* monoclinic Ag4CuCl7 [Cm, #8]: r2SCAN+U+rVV10 magnetisation μ_0M 0.064 T, degree of spin polarisation at the Fermi energy -38 %
* tetragonal Sc2Zr8O19 [P-4m2, #115]: r2SCAN average QTAIM atomic volume of Sc 9.1 Å^3, average QTAIM atomic volume of Zr 9.8 Å^3, average QTAIM atomic volume of O 12.3 Å^3